Within vdW-DF-C09, zincblende magnesium selenide (biaxial ε∥ = -1.6%, (001) plane) is found to have a volume per atom of 26 A^3/atom.
As2OSSe in P1 was studied in r2SCAN+D3(BJ), where its unit cell dimension a equals 4.363 angstrom, its lattice constant b equals 5.564 angstrom, its unit cell dimension c equals 9.038 angstrom, its mass density equals 4.263 g/cc, its mean nearest-neighbour distance equals 2.115 angstrom and its distance from arsenic to the closest atom in its first coordination shell equals 1.789 angstrom.
zirconium tungsten nitride (ZrW2N3) in R32 was studied in hybrid DFT (HSE06) (remark: doubtful: it includes the strain energy of another functional's geometry), where its formation energy from the elements equals -0.7 eV per atom.
Within DFT-PBEsol, calcium zinc silicide (CaZnSi) in P63/mmc is found to have a wavenumber of the lowest-lying optical phonon at the Brillouin zone centre (negative if imaginary) of 91.10 cm-1.
Hf2ZrRh intermetallic in P4/mmm was studied in hybrid DFT (HSE06), where its near-Fermi-level density of states (DOS, window half-width ≈ 0.2 eV) equals 0.732 states/eV per atom.
Within HISS, Ca2GeO8SiSr2 in C2 is found to have a volume per atom of 14 A^3/atom.
Within hybrid DFT (HSE06), Ga7P4Sb3 in R3m is found to have a calculated VBM–CBM gap of 0.3 eV.
Within DFT (r2SCAN), Cd2Hg2Se3Te in R3m is found to have a volume per atom of 31 A^3/atom.